TiCu2Si (titanium copper silicide) [P4/mmm] | DFT-r2SCAN | formation energy from the elements: -0.29 eV/atom
YLaRbKTe4 [P2/m] | DFT-PBEsol | formation energy from the elements: -1.41 eV/atom
Li3Te2 [P4mm] | SevenNet-0 (machine-learned potential) | formation energy from the elements: -0.79 eV/atom
GeGaAsTe [P3m1] | rev-vdW-DF2 | formation energy from the elements: -0.13 eV/atom
TiCu3 [Fm-3m] | MS-PBEl | formation energy from the elements: -0.10 eV/atom
Ta2GaC (tantalum gallium carbide) [R3m] | DFT-PBEsol | formation energy from the elements: -0.59 eV/atom
ZrMo2Se8 (zirconium molybdenum selenide) [P-3m1] | r2SCAN+D3(BJ) | formation energy from the elements: -0.37 eV/atom
Au2Mg2Cs2Se3S [Cm] | DFT-r2SCAN | formation energy from the elements: -1.17 eV/atom
Sr-Ca-Au-Ag compound SrCaAuAg [Amm2] | PET-OMAD-S (machine-learned potential) | formation energy from the elements: -0.51 eV/atom
KNa4CuO2Se [P4/mmm] | mBEEF | formation energy from the elements: -1.26 eV/atom
V2TaSi2 (vanadium tantalum silicide) [P4/mbm] | rSCAN | formation energy from the elements: -0.52 eV/atom
CdSiO3 [R-3] | DFT-r2SCAN | formation energy from the elements: -2.24 eV/atom [experimental value: CdSiO3 (phase not stated): formation enthalpy -1189 kJ/mol, or -2.465 eV/atom (298 K)]
BaSrW2O8 (barium strontium tungsten oxide) [I-4] | DFT-HSE06 (remark: doubtful: it includes the strain energy of another functional's geometry) | formation energy from the elements: -2.68 eV/atom
Cu3Zn [P4/mmm] | DFT (LDA) | formation energy from the elements: -0.05 eV/atom [experimental value: Cu3Zn (phase not stated): formation enthalpy -30.1 kJ/mol (298 K)]
Cr-Ni-Zn compound CrNi3Zn2 [P4/mmm] | DFT-r2SCAN | formation energy from the elements: -0.07 eV/atom
Li8PoTe3 [Pm-3m] | DFT-r2SCAN | formation energy from the elements: -1.15 eV/atom
Ga2AlB2Sb5 [Cm] | MACE-MPA-0 (machine-learned potential) | formation energy from the elements: 0.15 eV/atom
Rh-Sn-Pb compound Rh2Sn3Pb [Fmm2] | WC (remark: doubtful: it includes the strain energy of another functional's geometry) | formation energy from the elements: -0.35 eV/atom
Hf2CS [R-3m] | DFT-PBEsol | formation energy from the elements: -1.35 eV/atom
SrCaLa4C2Sn2 [I4/mmm] | DFT-r2SCAN | formation energy from the elements: -0.57 eV/atom
LaCN2I [P21/m] | PET-OMat-S (machine-learned potential) | formation energy from the elements: -1.06 eV/atom
Na2HOCl [P21/m] | MACE-MPA-0 (machine-learned potential) | formation energy from the elements: -1.64 eV/atom
TiNiSi4 (titanium nickel silicide) [P4/mmm] | SevenNet-0 (machine-learned potential) | formation energy from the elements: -0.39 eV/atom
HgZnS2 [Pmn21] | DFT-PBEsol | formation energy from the elements: -0.50 eV/atom